MACE-MPA-0 (machine-learned potential) predicts that Cd2Sc3Ag (space group P4/mmm, tetragonal) has a bulk modulus K of 66 GPa. WC gives the Pb_Ti defect in HfTi2N (space group Cmmm, orthorhombic) (1 of 18 replaced) (remark: doubtful: it includes the strain energy of another functional's geometry) a substitution energy E_sub of 3.3 eV. GGA-PBEsol gives Cd4MgS3TeSe (space group Cm) (remark: doubtful) a hole eff. mass (directional harmonic avg.) of 0.306 m0. SOGGA predicts that the As_Ge defect (site 1 of 3) in La2Ni3PtGe4 (space group C222, orthorhombic) (1 of 12 replaced) (remark: doubtful: it includes the strain energy of another functional's geometry) has a substitution energy E_sub of -0.3 eV. GGA-PBEsol predicts that the H_i⁰ defect in Rb2KRhCl6 (space group P-3m1, trigonal) (supercell size: 30 atoms) has a total spin magnetic moment of the cell of 1 Bohr magnetons and a maximum atom-resolved spin moment of 0.639 Bohr magnetons. GGA-PBEsol gives HfNbMnCo (space group F-43m, cubic) an elastic stiffness constant C12 of 140.5 GPa, an elastic stiffness constant C44 of 58.02 GPa, a maximum atom-resolved spin moment of 0.922 Bohr magnetons, a ν_VRH of 0.345, a longitudinal sound speed in the polycrystalline material of 5.149 km s⁻¹ and a polycrystalline shear wave velocity of 2.504 km s⁻¹. PET-OMAD-S (machine-learned potential) gives PdAl3(100) surface (space group Pnma, orthorhombic) (13.4 Å thick film) a surface energy per unit area of 1.5 J/m2. GGA-PBEsol gives LaUAs2(110) surface (space group P4/mmm, tetragonal) (5.9 Å thick film) a surface energy per unit area of 0.8 J/m2.